DFT results

We ran optB88-vdW//rev-vdW-DF2 on the reaction RuOF* → RuO* + F* on Ru(0001) precovered with 23.6 B per nm² (1.02 nm² cell) (remark: this method puts whole depositions too far uphill; a pose with a barely broken bond is lower; an adsorbed state may be short-lived; the surface itself rearranges; the layer rearranges into a lower form than its reference; the layer has a lower arrangement that the search missed; the search may have missed a lower arrangement of the layer) and found that its reaction energy with each species adsorbed separately is -0.97 eV.
We ran RPBE//rev-vdW-DF2 on detachment of (CH3)3CN from the Mo adatom of Mo((CH3)3CN)* on Mo(321), with (CH3)3CN remaining on the surface (remark: this method puts whole depositions too far uphill) and found that its reaction energy with each species adsorbed separately is 0.20 eV.
We ran rev-vdW-DF2//r2SCAN+rVV10 on the reaction O-H* + HfCp(NMe2)3 → O-Hf(C5H5)(NMe2)2* + HNMe2 (HfCp(NMe2)3 = (cyclopentadienyl)tris(dimethylamido)hafnium) at a full inhibitor layer of acetic acid (bound by AcOH + OH* → C2H3O2* + H2O; 3.4 per nm²) on amorphous SiO2 with 4.1 OH/nm² (1.45 nm² supercell) (remark: not checked against measurements; one patch of a glass that a learned potential made; the slab has a lower form) and found that its final-state energy with products adsorbed, relative to reactants at infinite separation is 0.07 eV and its overall energy change of reaction from isolated reactants to isolated products is -0.13 eV.
When CH3CHCHC(a) → CH2CHCHC(a) + H(a) on the Rh(111) facet is calculated with RPBE//rev-vdW-DF2 (remark: not checked against measurements), the reaction energy with each species adsorbed separately is -0.14 eV.